DFT results

At the DFT-PBEsol level, a (11-20)-oriented surface of Ga2AlNP2 (P3m1, No. 156) (5.5 Å film) shows an average nearest-neighbor distance ⟨dNN⟩ of 2.122 Å, a distance between the top and bottom atomic planes of the slab of 4.342 Å and a minimum nearest-neighbour distance of 1.865 Å.
At the DFT-PBEsol level, LiCuBr2 (Pmn21, No. 31) shows a computed VBM–CBM gap of 1.41 eV.
At the DFT-PBE level, a (010)-oriented surface of ordered Hf0.5Zr0.5O2 (Cmmm, No. 65) (13.8 Å film) shows an average nearest-neighbor distance ⟨dNN⟩ of 2.028 Å, a distance between the top and bottom atomic planes of the slab of 13.26 Å and a minimum nearest-neighbour distance of 1.955 Å.
According to DFT-PBE, a (100)-oriented surface of KMnP (P4/nmm, No. 129) (9.5 Å film) (remark: not the ground state) has a work function Φ of 2.86 eV.
According to DFT-PBEsol, the (111) surface of fluorite CdF2 (Fm-3m) (12.7 Å film) has an electron affinity χ of 5.36 eV. As measured, CdF2 (fluorite, Fm-3m) has an electron affinity of 4 eV (single crystal, photoemission yield).
At the MACE-MPA-0 (machine-learned potential) level, the (010) surface of CaTi2O5 (Pmmn) (17.6 Å film) shows a surface energy of 0.63 J m-2.
According to DFT-PBE, a (100)-oriented surface of sodium iron arsenide (P4/nmm, No. 129) (3.9 Å film) has a density of states N(E) averaged over approximately EF ± 0.2 eV of 0.597 states/eV per atom, a spin polarisation near the Fermi level of 29.68 % and a highest spin moment of any atom of 2.202 Bohr magnetons.
According to RPBE+D3, a (110)-oriented surface of lithium gallate (P4/mmm, No. 123) (6.4 Å film) has a valence band maximum below the vacuum level of 5.42 eV.
At the RPBE level, a (11-20)-oriented surface of LaY2LuO6 (P3m1, No. 156) (3.7 Å film) shows a valence band maximum below the vacuum level of 4.12 eV.
At the DFT-PBEsol level, ordered Na0.75Li0.25F (Pm-3m, No. 221) shows a volume of 11.5 A^3/atom.
At the HSE06@PBE level, an isolated sheet of ordered In0.5Ga0.5Se (Cm, No. 8) (1 layer) (remark: doubtful) shows a valence band maximum below the vacuum level of 5.61 eV.
According to PW91, a (11-20)-oriented surface of ordered Cd0.8Hg0.2Te (R3m, No. 160) (6.9 Å film) has a valence band maximum below the vacuum level of 5.09 eV.
At the DFT-PBE level, Sc3Cu2Ru (P-3m1) shows an intraband plasma frequency ωp (E ∥ c) of 4.974 eV, a direction-averaged resistivity scaling figure of merit (ρ0λ) of 10.43 10⁻¹⁶ Ω m², a ρλ figure of merit for basal-plane transport of 10.87 10⁻¹⁶ Ω m², a (ρλ)_c of 9.642 10⁻¹⁶ Ω m², an alloy formation enthalpy from the Pm-3m parent compounds ScRu and ScCu of -38.08 meV per atom and an isotropic Poisson ratio (VRH) of 0.316.
According to DFT-PBE, In substituting for Cd in CdMgCl4 (I-4) (1 in 5) has a computed largest gap near EF of 2.639 eV and a computed E_LUMO − E_HOMO of 0.257 eV.
According to DFT-PBEsol, Sn2GeSi9 (Cm) has a bulk modulus of 79 GPa.
According to DFT-PBEsol, a (001)-oriented surface of potassium tetrafluoropalladate(II) (I4/mmm, No. 139) (12.8 Å film) has a computed VBM–CBM gap of 0.00 eV.
At the DFT-PBEsol level, the point defect Cl_Se in a sheet of tantalum diselenide (7.14% Cl) (remark: doubtful) shows a work function Φ of 5.37 eV.
According to DFT-PBEsol, the (110) surface of InTiF4 (P-43m) (7.2 Å film) has an electron affinity χ of 2.94 eV.
According to RPBE, a (110)-oriented surface of TiMoSi4 (F222, No. 22) (6.1 Å film) (remark: doubtful: it includes the strain energy of another functional's geometry) has a surface energy of 2.14 J m-2.
At the PET-OMat-S (machine-learned potential) level, YInScAlN4 (Cm) (remark: doubtful: the cell and its end members may not have kept one structure) shows an alloy formation enthalpy from the Cm parent compounds In2ScAlN4 and Y2ScAlN4 of 30.86 meV per atom.
At the DFT-r2SCAN level, the (101) surface of NiIn2 (I4/mcm) (8.4 Å film) (remark: doubtful) shows a density of states N(E) averaged over approximately EF ± 0.2 eV of 0.524 states/eV per atom.
At the r²SCAN+rVV10 level, a (110)-oriented surface of sinoite (disilicon dinitride oxide) (9.4 Å film) shows a surface energy of 2.17 J m-2.
At the HSEsol level, a (010)-oriented surface of YScN2 (C2/m, No. 12) (8.3 Å film) shows a valence band maximum below the vacuum level of 3.36 eV.
At the AM05 level, a (11-20) film of CoPd (about 8 Å thick) shows a magnetic moment of 1.13 μB per atom.
According to DFT-PBE, the point defect Pd_Ni^× in PdNiSi4 (R-3m, No. 166) (24-atom cell, from the pure elements) (remark: doubtful: it includes the strain energy of another functional's geometry) has an energy of formation of 0.76 eV.
At the PET-OMat-S+D3(BJ) (machine-learned potential) level, a neutral Ga-on-P antisite (next to 2 Ga and 2 In) in In2GaP3 (Imm2) (30-atom cell, from the pure elements) shows an energy of formation of 2.09 eV.
At the WC level, the point defect V_Ta^× in Ta2NbSi6 (C222, No. 21) (36-atom cell, from the pure elements) (remark: doubtful: it includes the strain energy of another functional's geometry) shows an energy of formation of 3.63 eV.
According to optB86b-vdW, a (010)-oriented surface of Mg2SnS3 (Immm, No. 71) (13.7 Å film) has a computed direct gap Eg,dir of 1.142 eV.
At the DFT-PBE level, a (010)-oriented surface of monoclinic hafnia (7.8 Å film) shows a surface energy of 2.44 J m-2.
According to DFT-PBEsol, VCoNiSi3 (R3m, No. 160) has a cell parameter a of 3.778 Å, a c-axis length of 18.75 Å, a calculated density of 5.434 g cm⁻³, an average nearest-neighbor distance ⟨dNN⟩ of 2.310 Å and a minimum nearest-neighbour distance of 2.295 Å.
According to r²SCANh, ordered Hf0.5Ti0.5O2 (P-421m, No. 113) has a computed largest gap near EF of 3.526 eV and a computed E_LUMO − E_HOMO of 3.526 eV. As measured, Hf0.5Ti0.5O2 (orthorhombic, Pbcn) has an optical gap of 3.42 eV (film, as deposited, indirect allowed transition, XPS Hf:Ti 0.48:0.52, optical absorption).
According to DFT-PBEsol, an isolated sheet of Zn3PbSi2Cl18 has an effective mass of electrons of 1.89 mₑ.